DFT results

formula  symmetry  system  functional  remark  result
Zr$_8$C$_2$N$_3$  No. 12  -  r²SCAN  -  Drude plasma frequency calculated with r2SCAN 2.80 eV; ρ(300 K) for 8 nm × 8 nm wire from r2SCAN 75.4 μΩ cm; phonon-limited resistivity at 77 K from the Ziman formula (r2SCAN) 7.07 μΩ cm; τ$_{Drude}$ (300 K, r2SCAN) 9.6 fs; temperature coefficient of resistivity (TCR) due to electron-phonon scattering at 300 K 0.412 % per K; ratio of the largest to the smallest principal resistivity calculated with r2SCAN 1.32
Th$_2$In  No. 140  (101) surface  r²SCAN  -  surface energy γ 1.16 J m-2
K$_4$BeAs$_2$  No. 166  -  Boltzmann equation in the hybrid HSE06  -  relative coherence contribution to the lattice thermal conductivity at 300 K (BTE, HSE06) 12.13 %; κ$_{ph}$ anisotropy ratio (max/min, 300 K, HSE06-BTE) 1.24; lowest principal lattice thermal conductivity κ$_{lat}$ at T = 300 K with the HSE06 hybrid functional 0.95 W/mK; HSE06 mean relative line width of the phonon modes at 300 K from the Peierls-Boltzmann equation 3.88 %; average lattice thermal conductivity at 300 K from the Boltzmann transport equation (HSE06) 1.10 W/mK
Cd$_3$PI$_3$  No. 6  -  r2SCANh  -  calculated direct gap E$_g$^dir 2.35 eV; calculated band-gap energy (incl. SOC) 2.29 eV; D$_{calc}$ 4.86 g/cm^3; energy relative to competing phases -7 meV atom⁻¹
Sc$_2$SbS  No. 166  spin-orbit: if heavy  Eliashberg theory (on r2SCAN's linear response, with PBEsol's spin-orbit correction)  -  T$_c$ from the isotropic Eliashberg equations using r2SCAN with any SOC correction applied 0.8 K; anisotropic Eliashberg Tc with the r2SCAN functional (incl. SOC correction, if any) 0.9 K; electron-phonon coupling parameter λ$_{el}$-ph 0.45; logarithmic average phonon frequency ω$_{log}$ 19.4 meV; linear specific heat coefficient γ$_{el}$ (r2SCAN, incl. any SOC correction) 6.51 mJ/(mol K²); London magnetic penetration depth of the defect-free crystal (r2SCAN plus any SOC correction) 62 nm
Hf$_2$Mn$_3$Ni  No. 166  -  r²SCAN  -  net magnetization 1.29 μB/atom
PaTaO5  Pbcm  -  r²SCAN  -  heat of formation -3.48 eV atom⁻¹
Cu3Zn2Al  Cmmm  -  r2SCAN with the coupling to phonons  -  r2SCAN Sommerfeld coefficient 3.65 mJ/(mol K²)
AuGeAs  No. 5  -  HSE  -  smallest vertical energy difference, up to 5 eV, between the electron band and the next band near the conduction band edge in HSE06 0.46 eV
Nd5V2O12  C2/m  -  r²SCAN  -  atomic volume 14.1 Å3/atom
cubic disilver oxide  -  -  r²SCAN  -  net magnetization 0.00 μB/atom
Sr$_2$Ge$_3$O$_8$  No. 12  -  r2SCAN, harmonic  -  r2SCAN frequency of the lowest optical mode at Γ (negative values denote imaginary frequencies) 59 1/cm; highest zone-centre mode frequency from r²SCAN, neglecting LO–TO splitting 711 1/cm; softest cell-doubling zone-boundary phonon in r2SCAN (imaginary frequencies given as negative) 44 1/cm; largest imaginary phonon frequency (r2SCAN, given as negative, 0 if none) 0 1/cm; max. phonon freq. (r2SCAN) 737 1/cm; first moment of the normalized r2SCAN phonon density of states 374 1/cm
Ba2V3O8(OH)  P21/m  -  r2SCAN+U  -  B$_0$ 82 GPa
Sr6YSc(BO3)6  R-3  -  DD-RSH-CAM with spin-orbit coupling  -  calculated DD-RSH-CAM E$_g$(min. direct) − E$_g$(fundamental) 0.05 eV
Sb$_4$Te$_2$Se  No. 166  -  r2SCAN+rVV10  -  shear elastic modulus 21 GPa; Young's modulus (Y) 51 GPa
Ca$_2$In$_2$SeS$_4$  No. 164  -  r2SCAN+rVV10  -  B$_0$ 42 GPa
Sr$_5$As$_2$P$_6$  No. 12  -  HSE  -  calculated direct gap E$_g$^dir 1.78 eV
ScCrOSe2  Pnma  -  r²SCAN  -  calculated Kane energy at the minimum direct band gap 0.36 eV
LiGdTe2  P3m1  -  r²SCAN  the magnetic order is undecided  maximum on-site magnetic moment 7.02 μB; μ$_{0M}$ 0.63 T; energy gain of the FM state over the most stable alternative spin configuration -1 meV per magnetic atom
Ge$_2$Te$_3$  No. 2  -  r2SCAN+rVV10  -  B$_0$ 14 GPa
CdIn$_2$SnAs$_4$  No. 121  -  Boltzmann equation in r2SCAN+rVV10  without scattering by electrons  ratio of maximum to minimum directional lattice thermal conductivity at 300 K from the Boltzmann transport equation with the r2SCAN functional 1.02; smallest eigenvalue of the κ$_L$ tensor at 300 K (r2SCAN-BTE) 12.05 W/mK; isotropically averaged lattice contribution to the thermal conductivity at 300 K (vdW-corrected r2SCAN) 12.24 W/mK
CuZn$_2$InSe$_4$  No. 121  -  an optimally tuned hybrid with spin-orbit coupling  -  calculated VBM–CBM gap 1.73 eV
Hf$_2$AlN MAX phase  -  -  r²SCAN  -  B$_0$ 166 GPa
AlSiCN  No. 156  -  r²SCAN  -  heat of formation -0.93 eV atom⁻¹
TbMn4Si2  P42/mnm  -  r²SCAN  4f moments left out  maximum on-site magnetic moment 3.44 μB; μ$_{0M}$ 0.00 T; absolute spin polarisation at the Fermi level 0.00 %; energy gain of the FM state over the most stable alternative spin configuration -218 meV per magnetic atom
FeB4  Pnnm  -  r²SCAN  -  intermediate principal plasma energy normalized to the largest 0.94; flat-surface solar absorptance 58 %; visible light transmission (VLT) at 10 nm film thickness 41 %; plasmonic figure of merit −ε′/ε″ at 633 nm 0.00; optical reflectivity at a wavelength of 633 nm 30 %; polarization contrast in reflectance at 633 nm 14 points
monoclinic WCdSr$_2$O$_6$  P2$_1$/c  -  r²SCAN  -  LTC in the direction of easiest heat flow at 300 K from the phonon Boltzmann equation at the r2SCAN level 2.94 W/mK
La$_2$ZrO$_5$  No. 15  no spin  r²SCAN  -  heat of formation -3.73 eV atom⁻¹
Hf$_3$Ge$_2$  No. 127  -  r²SCAN  -  D$_{calc}$ 12.06 g/cm^3; energy relative to competing phases -13 meV atom⁻¹; cohesive energy 6.13 eV atom⁻¹; total density of states (TDOS) at E$_F$ 0.61 per eV per atom
spinel CdSc$_2$Se$_4$  -  -  a model fitted to full electron-phonon transport (PBEsol, on bands fitted to HSE06's)  -  highest direction-averaged electron power factor (PF), modelled by a fit to full matrix elements 3.9 μW/(cm K²)
Ag$_2$CdSnTe$_2$Se$_2$  No. 1  -  r2SCAN+rVV10  -  net magnetization 0.00 μB/atom
GaAlSb2  R3m  temperature: 300, mass of: Ga, mass: 114.8  Boltzmann equation in r2SCAN+rVV10, with Ga's mass set to 114.8  -  average lattice thermal conductivity at 300 K (BTE, r2SCAN) with the atomic mass of one element changed 24.46 W/mK; lattice thermal conductivity along the most conductive direction at 300 K (BTE, r2SCAN, atomic mass of one element changed) 26.31 W/mK; r2SCAN BTE phonon thermal conductivity κ$_{ph}$ in the direction of poorest heat conduction at 300 K, with one element assigned a different mass 20.76 W/mK; r2SCAN-BTE phonon thermal conductivity anisotropy factor (highest/lowest direction) at 300 K after changing the atomic mass of one element 1.27; r2SCAN BTE isotope-pure κ$_{ph}$ at T = 300 K, averaged over directions, with one element assigned a different mass 25.06 W/mK; average frequency-normalised phonon broadening at 300 K from Boltzmann transport in r2SCAN with a modified mass for one element 0.40 %